DFT results

At the PBEsol on HSE06 geometries level, Mn at the Zr position in monoclinic zirconia [P21/c] (spin-1/2 center with charge +2 and roughly C1 symmetry) (remark: the ground state is unsure; may be spin-contaminated) shows a net spin on all the Mn atoms of 2.55 electrons, a net spin on all the O atoms of -1.64 electrons and a net spin on all the Zr atoms of 0.09 electrons.